{"compound": "MgZr3N", "space_group": "Pm-3m", "system": "(110) surface", "method": "r2SCAN", "γ_surf [J/m2]": 2.05}
{"compound": "Ga7InCu8O16(010) slab", "space_group": "C2/m", "method": "r2SCAN", "γ_surf [J/m2]": 1.01}
{"compound": "Zr3As(210) slab", "space_group": "P4_2/n", "method": "r2SCAN+rVV10", "γ_surf [J/m2]": 2.01}
{"compound": "Gd4C2I5(015) slab", "space_group": "Immm", "method": "r2SCAN", "γ_surf [J/m2]": 0.13}
{"compound": "Ga2SeS2(110) slab", "space_group": "I4_1md", "method": "r2SCAN+rVV10", "γ_surf [J/m2]": 0.52}
{"compound": "Zr2Si(321) slab", "space_group": "I4/mcm", "method": "PBEsol", "γ_surf [J/m2]": 2.31}
{"compound": "Sn2AgTe3(01-13) slab", "space_group": "P-3m1", "method": "r2SCAN+rVV10", "γ_surf [J/m2]": 0.45}
{"compound": "AsS2(31-2) slab", "space_group": "C2/m", "method": "r2SCAN+rVV10", "remark": "perhaps lowered by a distortion", "γ_surf [J/m2]": 0.21}
{"compound": "Hf4MnCa23O32(110) slab", "space_group": "Cmmm", "method": "r2SCAN", "γ_surf [J/m2]": 0.83}
{"compound": "ScSbO4(010) slab", "space_group": "Cmmm", "method": "r2SCAN", "γ_surf [J/m2]": 0.78}
{"compound": "VSe2I2(001) slab", "space_group": "C2/m", "method": "r2SCAN+rVV10", "γ_surf [J/m2]": 0.12}
{"compound": "VMnCuO4(100) slab", "space_group": "Cmcm", "method": "r2SCAN+U+rVV10", "γ_surf [J/m2]": 0.84}
{"compound": "C6ON4(11-2) slab", "space_group": "P2_1/c", "method": "r2SCAN+rVV10", "γ_surf [J/m2]": 0.17}
{"compound": "wurtzite-stannite SnHgAg2Se4(010) slab", "method": "r2SCAN+rVV10", "γ_surf [J/m2]": 0.25}
{"compound": "Ir3Y2Si5(010) slab", "space_group": "Ibam", "method": "r2SCAN", "γ_surf [J/m2]": 1.50}
{"compound": "Li2SrPbO4", "space_group": "I-42m", "system": "(001) surface", "method": "r2SCAN", "remark": "may be polar", "γ_surf [J/m2]": 1.59}
{"compound": "ordered GeTe0.2Se0.8(101) slab", "space_group": "C2/m", "method": "r2SCAN+rVV10", "γ_surf [J/m2]": 0.34}
{"compound": "VBiSrO5(01-1) slab", "space_group": "P-1", "method": "PBEsol", "γ_surf [J/m2]": 0.52}
{"compound": "Zr2SrN3(203) slab", "space_group": "Pnma", "method": "r2SCAN", "γ_surf [J/m2]": 0.80}
{"compound": "CrSeCl(001) slab", "space_group": "Pmmn", "method": "r2SCAN+rVV10", "γ_surf [J/m2]": 0.14}
{"compound": "Ru5Ir3", "space_group": "Pmm2", "system": "(010) surface", "method": "r2SCAN", "γ_surf [J/m2]": 2.76}
{"compound": "AuLaO2(10-10) slab", "space_group": "P6_3/mmc", "method": "r2SCAN", "γ_surf [J/m2]": 0.63}
{"compound": "spinel ZnIn2O4", "space_group": "Fd-3m", "system": "(310) surface", "method": "r2SCAN", "remark": "may be polar", "γ_surf [J/m2]": 1.34}
{"compound": "Al3TaZr4(001) slab", "space_group": "I4/mcm", "method": "PBEsol", "γ_surf [J/m2]": 2.06}
{"compound": "Mn(100) slab", "space_group": "P4_132", "method": "r2SCAN", "γ_surf [J/m2]": 1.86}
{"compound": "Ga3Mn2(001) slab", "space_group": "I4/mmm", "method": "r2SCAN", "γ_surf [J/m2]": 0.82}
{"compound": "Mn14FeGa", "space_group": "Cmmm", "system": "(111) surface", "method": "r2SCAN", "γ_surf [J/m2]": 1.55}
{"compound": "PaB12", "space_group": "Fm-3m", "system": "(311) surface", "method": "r2SCAN+rVV10", "γ_surf [J/m2]": 3.33}
{"compound": "TiCoSi", "space_group": "Pnma", "system": "(100) surface", "method": "r2SCAN", "γ_surf [J/m2]": 2.60}
{"compound": "Ni4Ti3Si4(015) slab", "space_group": "Immm", "system": "nonmagnetic calculation", "method": "r2SCAN", "γ_surf [J/m2]": 2.25}
{"compound": "CdGeO3(010) slab", "space_group": "C2/c", "method": "r2SCAN", "γ_surf [J/m2]": 0.74}
{"compound": "Th3Cs2Te6(001) slab", "space_group": "C2/m", "method": "PBEsol", "γ_surf [J/m2]": 0.19}